First-principles data

Mo6IrSi in Pm-3 by DFT (PBEsol) => net magnetization 0.0 μ_B/atom
PdMg$_{2}$ in P6$_{2}$22, No. 180 by r2SCAN meta-GGA => net magnetization 0.0 μ_B/atom
Ni$_{9}$O$_{14}$ in R3, No. 146 by r²SCAN+U (remark: the magnetic order is undecided) => net magnetization 0.3 μ_B/atom
PdLi$_{2}$C$_{2}$ in P$\bar{3}$m1, No. 164 by HSE06 hybrid DFT => net magnetization 0.0 μ_B/atom
Hf$_{6}$Sr$_{2}$BaN$_{9}$ in P6$_{3}$/mmc, No. 194 by r2SCAN meta-GGA => net magnetization 0.0 μ_B/atom
BeB$_{2}$N$_{2}$ in R$\bar{3}$m, No. 166 by r2SCAN meta-GGA => net magnetization 0.0 μ_B/atom
Ta$_{4}$Ti$_{7}$N$_{12}$ in C2/m, No. 12 by r2SCAN meta-GGA => net magnetization 0.0 μ_B/atom
ReTiC$_{2}$ in P6$_{3}$/mmc, No. 194 by r2SCAN meta-GGA => net magnetization 0.0 μ_B/atom
monoclinic BiSrO$_{3}$ by HSE06 hybrid DFT => net magnetization 0.0 μ_B/atom
Ac3SbO3 in Pnma by r2SCAN meta-GGA => net magnetization 0.0 μ_B/atom
V$_{2}$ScAgTe$_{4}$ in P2/m, No. 10 by r2SCAN meta-GGA => net magnetization 0.0 μ_B/atom
NbTa$_{7}$Lu$_{8}$Ra$_{16}$O$_{48}$ in Fm$\bar{3}$m, No. 225 by PBE0 => net magnetization 0.0 μ_B/atom
GaHf$_{7}$O in P3m1, No. 156 by r2SCAN meta-GGA => net magnetization 0.0 μ_B/atom
LiZnAlSb2 in P-4m2 by HSE06 hybrid DFT => net magnetization 0.0 μ_B/atom
Nb$_{13}$LiO$_{33}$ in C2/m, No. 12 by r2SCAN meta-GGA => net magnetization 0.0 μ_B/atom
CuNbO3 in C2/m by r²SCAN+U => net magnetization 0.0 μ_B/atom